First-principles data

Q: What does transition-state theory on optB88-vdW//r2SCAN+rVV10 give for the reaction [C5H6O2]H* + Ta(NMe2)5 → [C5H6O2]Ta(NMe2)4* + HNMe2 (Ta(NMe2)5 = pentakis(dimethylamido)tantalum) at a full inhibitor layer of acetylacetone (enol) (bound by Hacac → C5H7O2* + ½ H2; 2.5 per nm²), less one molecule per cell, on bare (0001) face of ruthenium (10 Pa gas pressure, 1.57 nm² cell) (remark: not checked against measurements; with estimated vibrations)?
A: The Arrhenius activation energy of the surface reaction starting from the adsorbed state at 250 °C is 0.42 eV, the common logarithm of the forward reaction rate coefficient (per second, from the adsorbed state) at 250 °C is 5.0, the log10 k_r (reverse reaction, k_r in s⁻¹) at 250 °C is 3.8, the Arrhenius desorption energy E_des of the gaseous product, T = 250 °C is 0.95 eV, the log10 of the first-order rate constant for desorption of the gaseous product in s⁻¹ at 250 °C is 7.9 and the decadic logarithm of the reaction probability per incident molecule at 250 °C is -3.5.

Q: What does r2SCAN give for a defect pair of a native oxygen interstitial and a hydrogen interstitial defect (Oᵢ–Hᵢ) in α-quartz SiO₂ (charge -1, C1 symmetry, atom: the defect's H, with 1 O as neighbours)?
A: The H···O distance to the nearest acceptor that the O–H bond points toward is 2.13 angstrom, the O···O distance to the nearest acceptor that the O–H bond points toward is 2.72 angstrom and the angle at H between the donor O and the nearest acceptor (O) that the O-H group faces is 118 °.

Task: estimate the RPBE//rev-vdW-DF2 result for adsorbed SiH₃OC(CH₃)(CHC(CH₃)(O)) on NiSi(111) with Ni/Si termination (remark: the same calculation in rev-vdW-DF2 missed its lab check; a lower, chelated state may have been missed).
Answer: adsorption energy E_ads (negative = bound) -0.35 eV and ΔE_form (ref. CH₄(g), H₂O(g), SiH₄(g), H₂(g)) 5.85 eV

Task: estimate the ωB97M-V//ωB97X-D3(BJ) result for the gas-phase ion-pair formation e⁻ + HfCp2(NH2)2 → HfCp2(NH2)⁺ + NH2⁻ + e⁻ (remark: not checked against measurements).
Answer: thermochemical onset at 0 K 8.35 eV

Task: estimate the r2SCAN with semicore states result for an O atom (bonded to 3 In at 2.03 to 2.13 Å) in underdense amorphous InGaZnO₄ of density 4.75 g/cm³ (non-defective cell, melt-quench realization 2) (remark: such values missed their lab check; a learned potential made the glass).
Answer: NQCC C_Q for ¹⁷O 5.84 MHz

Task: estimate the transition-state theory on ωB97M-V//r2SCAN+rVV10 result for (cyclopentadienyl)tris(dimethylamido)hafnium adsorbed on a full inhibitor layer of aniline (bound by aniline + OH* → C6H6N* + H2O; 4.2 per nm²) on a-HfO₂ with an OH site density of 6.7 sites/nm² (10 Pa gas pressure, 1.19 nm² cell) (remark: not checked against measurements; one patch of a glass that a learned potential made; with estimated vibrations).
Answer: log10 of the equilibrium site occupancy (fraction of sites) by the intact molecule at 250 °C, neglecting reactions -8.0

Task: estimate the r2SCAN ΔSCF on r2SCAN+rVV10 geometries result for a surface Ir atom (bonded to O and 9 Ir, and to Zn of the adsorbate; 1.2 Å below the adsorbate-free surface's top heavy atom; one of 3 alike) beside reacted ZnMe2 (split into CH3Zn (on Ir) and CH3 (on Ir)) on Ir(111)-(2×2) with 0.25 ML of O in fcc sites (coverage 0.98 × 10¹⁴ cm⁻²) (remark: its lab check passed, but had no case like this; other products may be lower).
Answer: iridium 4f7/2 electron binding energy below the Fermi level after calibration against a single experimental peak 60.64 eV, XPS chemical shift of Ir 4f7/2 from the substrate component -0.17 eV, Ir 4f7/2 BE shift from the substrate line (initial-state part only) -0.22 eV and final-state component of the Ir 4f7/2 CLS (referenced to the substrate line) 0.05 eV

Task: estimate the DD-PBE0 result for N on O's site in amorphous In-Ga-Zn oxide (In:Ga:Zn = 2:1:1) (at an O site originally bonded to Zn at 1.98 Å, In at 2.07 Å, In at 2.15 Å, In at 2.28 Å, Fermi level at the conduction band minimum, against ½N2 and ½O2) (remark: a learned potential made the glass; not checked against measurements, and a related check on crystals missed; a single hole may be bound too weakly; one site in one model).
Answer: charged-state formation energy (q = 0) 5.13 eV

Q: What does transition-state theory on optB88-vdW//r2SCAN+rVV10 give for the reaction Ta(NMe2)5 → C10H29N5Ta* + H* (by C-H scission; Ta(NMe2)5 = pentakis(dimethylamido)tantalum) at a full inhibitor layer of acetic acid (bound by AcOH → C2H3O2* + ½ H2; 6.7 per nm²) on bare (111) face of copper (10 Pa gas pressure, 1.48 nm² cell) (remark: not checked against measurements; a higher saddle may lie on the way; a product has no bond to the surface, and might desorb; the inhibitors move aside, over an unknown barrier; with estimated vibrations)?
A: The log10 k_r (reverse reaction, k_r in s⁻¹) at 250 °C is 3.3.

Q: What does B3LYP-D4/C-PCM with no outer waters give for aqueous [In(C6H5N3)(H2O)5]³⁺ (octahedral, singlet, ligand bound by 1 ring N, protonated at ring N; ligand, in any protonation state: benzotriazole)?
A: The In-N(ring) coordination bond length is 2.195 angstrom, the minimum In–O(H2O) bond distance is 2.207 angstrom and the d_max(In–OH2) is 2.214 angstrom.

Q: What does r2SCAN give for V_O defect in amorphous In-Ga-Zn oxide, In/Ga/Zn = 1/1/4 (simulation cell of 156 atoms, sample ID 4, Fermi level at the conduction band bottom, energies vs. ½O₂) (remark: a learned potential made the glass; not checked against measurements)?
A: The sum of the lowest formation energy and the long-range migration barrier, charge +2 is 3.64 eV.

Task: estimate the a collision-limit estimate on ωB97M(2)//PBE0-D3(BJ) result for the gas-phase reaction RhCp(CO)(N2) → RhCp(CO) + N2 (remark: not checked against measurements; a ground state's spin is unsure).
Answer: log10 of the upper-bound first-order rate constant (s⁻¹) in the high-pressure limit at 200 °C 5.1, log10 of the upper-bound first-order rate constant (s⁻¹) in the high-pressure limit at 300 °C 7.2 and log10 of the upper-bound first-order rate constant (s⁻¹) in the high-pressure limit at 400 °C 8.8

Q: What does harmonic transition-state theory on r2SCAN+rVV10//rev-vdW-DF2 give for the surface reaction CH₃C(O)O(ads) + O(ads) → CH₂C(O)O(ads) + OH(ads) on Mo(110) (remark: the same calculation in rev-vdW-DF2 missed its lab check on barriers)?
A: The log10(k_f/s⁻¹) at 200 °C, per site at unit coverages is -1.3, the log10(k_f/s⁻¹) at 300 °C, per site at unit coverages is 1.1, the log10(k_f/s⁻¹) at 400 °C, per site at unit coverages is 2.8 and the log10 k_b (s⁻¹ per site, unit coverages) at 300 °C is 8.6.

Task: estimate the LC-ωPBE-D3(BJ)/SMD//B3LYP-D4 result for the aqueous cleavage of the Si-O bond of SiF3-OAs(OH)2 (a cluster model of arsenic-doped oxide) by acid hydrolysis with H3O⁺ (extra explicit waters: 3, etchant: 1 M, mechanism: associative) (remark: this method missed its lab check; in ωB97M-V/SMD it lies below a neighboring minimum, so is no barrier from that side; probably too high, as the hydronium must stay beside the bond).
Answer: free energy of the third activated complex (H transfer) relative to the sum of the individual reactant free energies at 25 °C 43.8 kJ/mol

Task: estimate the transition-state theory on optB88-vdW//r2SCAN+rVV10 result for MoO2Cl2 adsorbed on a full inhibitor layer of trichloro(propyl)silane (bound by Si(nPr)Cl3 → SiC3H7Cl2* + Cl*; 1.7 per nm²), less one molecule per cell, on clean TiN (100) facet (supercell area of 1.78 nm²) (remark: not checked against measurements; its electronic state is in doubt; with estimated vibrations).
Answer: Arrhenius activation energy E_a,des for desorption of the intact molecule, T = 400 °C 3.84 eV, base-10 logarithm of the rate constant for desorption of the intact molecule in s⁻¹ at 250 °C -17.9, base-10 logarithm of the rate constant for desorption of the intact molecule in s⁻¹ at 400 °C -9.6 and base-10 logarithm of the rate constant for desorption of the intact molecule in s⁻¹ at 550 °C -4.4

Task: estimate the r2SCAN result for an O atom (bonded to 1 In and 3 Ga; 3.99 Å from the defect) at an O vacancy (charge 0; the missing O was bonded to 3 Ga; nearest metals Ga at 1.4 Å, Ga at 1.6 Å, Ga at 2.1 Å, Ga at 2.8 Å and Ga at 3.4 Å) in amorphous 1:4:1 indium-gallium-zinc oxide (remark: such values missed their lab check; a learned potential made the glass).
Answer: NQCC C_Q for ¹⁷O 2.51 MHz and asymmetry η_Q of the quadrupole coupling tensor 0.62

Task: estimate the r2SCAN+rVV10//rev-vdW-DF2 result for the dissociation step H₂(a) → 2 H(a) on Rh(111) bearing an adlayer of 2.5 EtCp per square nanometre (A = 1.57 nm²) (remark: the same calculation in rev-vdW-DF2 missed its lab check on clean surfaces' barriers; the slab's lower magnetic state isn't used; the top lies below the separated reactants or products).
Answer: reverse activation energy relative to the separately adsorbed products 0.83 eV and TS energy vs. gas-phase reactant -0.22 eV

Q: What does ωB97M-V without VV10//ωB97X-D3(BJ) give for gaseous Hf(vinyl)4 (name: tetravinylhafnium) (remark: not checked against measurements)?
A: The static isotropic electronic polarizability α_iso is 20.7 Å3.

Task: estimate the PBE0-D3(BJ) result for gaseous InCl2(NHEt).
Answer: central-atom-to-ligand In-Cl distance 2.315 angstrom, central-atom-to-ligand In-N distance 1.999 angstrom, IAO partial charge of the central In atom 1.03 e and q_Bader(In), central atom 1.60 e

Task: estimate the RPBE result for Li₂IrIn [F4̄3m, no. 216].
Answer: unit cell dimension a 6.375 angstrom

Q: What does r2SCAN ΔSCF on r2SCAN+rVV10 geometries give for a Hf atom (in C7H14HfN3; bonded to 3 N and 5 C, and to N of the surface) of the adsorbed product of the step N-Hf(C5H5)(NMe2)2* + N2H4 → N-Hf(C5H5)(NMe2)(NHNH2)* + HNMe2 (earlier: HfCp(NMe2)3 binds at N-H and loses NMe2 as HNMe2) on β-Si3N4(0001) with 6.0 NH2 and 6.0 NH per nm² (coverage 0.67 per nm²) (remark: its lab check passed, but had no case like this; its calibration, in a metal, may not carry over; the product may have lower forms; less sure for a transition metal in a compound)?
A: The E_B(Hf 4f7/2) (adsorbate-free surface E_vac = 0, calibrated to one experimental line) is 19.68 eV.

Q: What does transition-state theory on HSE06-D3(BJ)//r2SCAN+rVV10 give for the reaction O-H* + RuCpEt(CO)2 → O-RuEt(CO)2* + CpH (RuCpEt(CO)2 = dicarbonyl(cyclopentadienyl)(ethyl)ruthenium) on a-Al₂O₃ with an OH site density of 7.2 sites/nm² (10 Pa gas pressure, 1.11 nm² cell) (remark: r2SCAN+rVV10 missed its lab check on sticking probabilities; a higher saddle may lie on the way; includes a surface proton's move; one patch of a glass that a learned potential made; the slab has a lower form)?
A: The log10 of the site-normalized net reaction rate in s⁻¹ at 150 °C, with competing channels neglected is -5.9, the log10 of the site-normalized net reaction rate in s⁻¹ at 250 °C, with competing channels neglected is -5.1, the log10 of the site-normalized net reaction rate in s⁻¹ at 350 °C, with competing channels neglected is -4.6 and the log10 of the site-normalized net reaction rate in s⁻¹ at 450 °C, with competing channels neglected is -4.2.

Q: What does r2SCAN + Boltzmann transport give for fcc Al(111) roughened by a half-monolayer strip of its own atoms between two straight steps (step separation ~14.7 Å, 83 Å² surface supercell) (remark: this method missed its lab check)?
A: The fraction of drift momentum lost in surface scattering, 1 - p (0 if specular) is 0.634, the thickness-normalized surface resistivity contribution, Δρ·t per surface, thick film, current-direction average is 6.00 μΩ cm nm, the excess resistivity–thickness product per surface in the thick-film limit, with current along the [101̄] step edges is 4.66 μΩ cm nm and the (ρ − ρ_bulk)·t per surface of a thick film (current along [12̄1], ⊥ steps) is 7.34 μΩ cm nm.

Task: estimate the r2SCAN+rVV10 result for t-phase (P42/nmc) HfO₂ with an uncompensated O-vacancy concentration of 3.12% of O sites (Hf₃₂O₆₂ cell, energetically most favorable orientation of this phase when held to the polar phase's (111) plane at -2% equibiaxial strain) (remark: not checked against measurements; the tetragonal cell is distorted, and is tetragonal only on average).
Answer: mean optical dielectric constant 4.97